Simulation summary

Compound & System & Method & Remark & Result \\
\hline
free-standing (110)-oriented film of polar orthorhombic HfO2 (Pmn21, 8 cation layers thick) & Miller indices referred to a 3.4 × 5.1 × 3.8 Å cell, clean surface & LDA on r2SCAN+rVV10 geometries & not checked against measurements & specific surface energy (mean of both faces) 1.6 J m-2; relative energy with the bulk monoclinic (P21/c) phase set to zero 387.7 meV per cation; energy of the uncleaved crystal above the bulk monoclinic phase (space group P21/c) 101.0 meV per cation; absolute electrostatic potential energy difference between the vacuum regions on either side of the slab 0.01 eV \\
slab model of the tetragonal Hf0.5Zr0.5O2 (101) surface (P42/nmc, free-standing, 5 cation layers) & indexed using lattice parameters 3.6, 3.6 and 5.2 Å, alternating planes of hafnium and zirconium, uptake of 1 H2O per 45 Å² cell on each face & LDA on r2SCAN+rVV10 geometries & the same calculation in r2SCAN+rVV10 missed its lab check & specific surface energy (mean of both faces, relative to the crystal and free H2O at 0 K) 0.7 J m-2; total-energy change on adsorption per H2O added to the pristine slab (negative if stabilizing) -2.026 eV \\
slab model of the tetragonal ZrO2 (112) surface (P42/nmc, free-standing, 8 cation layers) & H2O adsorbed on both surfaces at 4 per 37 Å² each, indexed to lattice parameters 3.6, 3.6 and 5.2 Å & LDA on r2SCAN+rVV10 geometries & the same calculation in r2SCAN+rVV10 missed its lab check; it may have no barrier to the lower form; only metastable & specific surface energy (mean of both faces, relative to the crystal and free H2O at 0 K) -1.1 J m-2; total-energy change on adsorption per H2O added to the pristine slab (negative if stabilizing) -1.664 eV \\